{"formula": "tetragonal BaAuSn3", "sg": "I4mm, #107", "case": "r2SCAN-relaxed structure", "xc": "r2SCAN + spin-orbit coupling + Boltzmann transport with a constant mean free path", "remark": "not checked against measurements", "relative resistivity change in a transverse magnetic field (orbital effect, averaged over three axes, B times mean free path of 100 T nm) [%]": 1.0, "relative resistivity change in a transverse magnetic field (orbital effect, averaged over three axes, B times mean free path of 1000 T nm) [%]": 19, "orbital Δρ∥/ρ0 averaged over three axes at Bℓ = 100 T·nm [%]": 0.26, "orbital Δρ∥/ρ0 averaged over three axes at Bℓ = 1000 T·nm [%]": 2.9}
{"formula": "orthorhombic HfNiP", "sg": "Pnma, #62", "case": "crystal structure from r2SCAN, cell edges b, a, c in order of increasing length", "xc": "LAK + Boltzmann transport with a constant mean free path", "remark": "not checked against measurements", "relative resistivity change in a transverse magnetic field (orbital effect, averaged over three axes, B times mean free path of 100 T nm) [%]": 2.2, "relative resistivity change in a transverse magnetic field (orbital effect, averaged over three axes, B times mean free path of 1000 T nm) [%]": 51, "orbital Δρ∥/ρ0 averaged over three axes at Bℓ = 100 T·nm [%]": 1.3, "orbital Δρ∥/ρ0 averaged over three axes at Bℓ = 1000 T·nm [%]": 27}